| Crystal | Case | Theory | Remark | Result |
|---|---|---|---|---|
| an isolated pair of neutral Na and Ga atoms | lowest electronic state found, relative to the separate atoms | scalar-relativistic MP2 | not checked against measurements | interaction potential at an internuclear distance of 0.15 Å 11355.8 eV; interaction potential at an internuclear distance of 0.2 Å 6528.8 eV; interaction potential at an internuclear distance of 0.25 Å 4173.5 eV; interaction potential at an internuclear distance of 0.3 Å 2735.0 eV; interaction potential at an internuclear distance of 0.35 Å 1849.1 eV; interaction potential at an internuclear distance of 0.4 Å 1291.6 eV |
| amorphous In-Ga-Zn oxide (In:Ga:Zn = 1:2:1) | Zn atom (bonded to 4 O; 3.61 Å from the defect) at interstitial H (charge -1; as H on metal; nearest metals Ga at 1.6 Å, Zn at 2.1 Å, Ga at 2.7 Å, Ga at 3.1 Å and Ga at 3.2 Å) | HSE06 on r²SCAN geometries | such values missed their lab check; a learned potential made the glass; usually not the lowest form at this charge; includes a lasting rearrangement of the glass | ⁶⁷Zn quadrupole coupling constant (C_Q) 36.0 MHz |
| polar orthorhombic (Pca21) HfO₂ with Sc on 6.25% of the cation sites and compensating vacancies on 1.56% of the O sites | (111) film, ε_xx = ε_yy = +1%, single SQS cell (Hf₃₀Sc₂O₆₃) | r²SCAN+rVV10 | - | average Z*_Born(Sc) 3.90 e; average Z*_Born(Hf) 5.17 e; average Z*_Born(O) -2.59 e |
| reaction of HF with Si(CH₃)(OH)₂–NHSiH₃ (model compound for SiCN) that cleaves the Si–N linkage in aqueous solution | 3 additional explicit water molecules, 1 M etchant, associative mechanism | PBE0-D3(BJ)/SMD//B3LYP-D4 | this method missed its lab check | complexation free energy at 25 °C (reactant complex minus separated reactants) 24.1 kJ/mol; activation free energy from the separated reactants to the first transition state (Si–F bond formation) at 25 °C 52.7 kJ/mol; Gibbs free energy of the intermediate (adduct) relative to the separated reactants at 25 °C 2.7 kJ/mol; ΔG of TS2 vs. separated reactants (Si–N cleavage, 25 °C) 10.1 kJ/mol; Gibbs free energy of the product complex relative to the separated reactants at 25 °C -35.0 kJ/mol |
| adsorbate-free Mo(110) | F atom (bonded to 3 Mo of the surface; one of 2 alike) of reacted hexafluorobutadiene (split into C4F4 (on Mo) and 2 × F (on Mo)), θ = 0.89 nm⁻² | r²SCAN ΔSCF on r²SCAN+rVV10 geometries | its lab check passed, but had no case like this; other products may be lower | F 1s XPS peak position on a Fermi-referenced binding-energy scale calibrated with one measured line 684.59 eV |
| gaseous BMe2(StBu) | - | PBE0-D3(BJ) | - | B-L bond length (L bound through C) 1.574 Å; B-L bond length (L bound through S) 1.785 Å; q(B) of the central atom, IAO 0.16 e; Bader charge of the central B atom 1.91 e |
| HCl adsorbed on silanol-terminated α-cristobalite SiO₂(101), 4.9 single (non-geminal) silanols per nm² | undissociated, 0.61 molecules/nm² | RPBE-D3//r²SCAN+rVV10 | the same calculation in r2SCAN+rVV10 missed its lab check | electronic adsorption energy ΔE_ads, exothermic negative -0.33 eV |
| polar orthorhombic (Pca21) Hf0.5Zr0.5O2 with Gd on 6.25% of the cation sites and compensating vacancies on 1.56% of the O sites | (111) film at -2% biaxial strain, one quasi-random Hf15Zr15Gd2O63 cell | r²SCAN | not checked against measurements | tr(ε^S)/3 (static, relative) 22.9; ε_zz^S (static, z along the film normal) 23.8; mean high-frequency relative permittivity 4.82; static dielectric constant for E ∥ a (long axis), clamped cell 19.7; static dielectric tensor component ε_22 at constant strain 23.8; static dielectric constant parallel to the polarization axis c at constant strain 25.1 |
| amorphous-phase InGaZnO₄ | In atom (with a share of the trapped electrons; neighbours O at 2.11, 2.13, 2.27 and 2.56 Å; nearest metal In at 2.94 Å; 3.6 Å from the defect) at interstitial H (charge -1; as a hydroxyl; nearest metals Zn at 2.2 Å, Ga at 2.2 Å, Ga at 2.6 Å, Zn at 2.8 Å and In at 3.1 Å) | r²SCAN | a learned potential made the glass; metals trap two of the electrons, and in HSE06 such forms are almost never as stable as charge +1; includes a lasting rearrangement of the glass | increase in s-electron count within the atomic sphere relative to the same atom without the defect 0.13 |
| T-phase (P4mm) PbTiO₃ (001) layer between two grounded Pt (001) contacts | 17 cation planes thick, ending in PbO, fcc Pt strained to fit the film, abrupt single-domain model, with La in place of all the outermost cations at its top interface, polarized toward the top interface, planes counted from the interface that the polarization points away from | r²SCAN+rVV10 | not checked against measurements | polar cation–anion offset (out of plane, cation plane no. 7) 0.26 Å; polar cation–anion offset (out of plane, cation plane no. 8) 0.21 Å; polar cation–anion offset (out of plane, cation plane no. 9) 0.26 Å; polar cation–anion offset (out of plane, cation plane no. 10) 0.21 Å; polar cation–anion offset (out of plane, cation plane no. 11) 0.26 Å; polar cation–anion offset (out of plane, cation plane no. 12) 0.21 Å |
| sellaite (magnesium fluoride) | Asᵢ | HSE | a lower state may be missing; the host's gap may be too narrow; this method missed its lab check | acceptor level (0/−) above E_v 6.86 eV; acceptor level (0/−) below E_c 2.61 eV; double acceptor level (−/2−) above E_v 7.93 eV; double acceptor level (−/2−) below E_c 1.54 eV; triple acceptor level (2−/3−) above E_v 8.45 eV; triple acceptor level (2−/3−) below E_c 1.01 eV |
| c-C5H5(a) → c-[CCHCHCHCH](a) + H(a) on W(110) | - | optB88-vdW//rev-vdW-DF2 | the same calculation in rev-vdW-DF2 missed its lab check | activation energy from the adsorbed reactant 0.95 eV |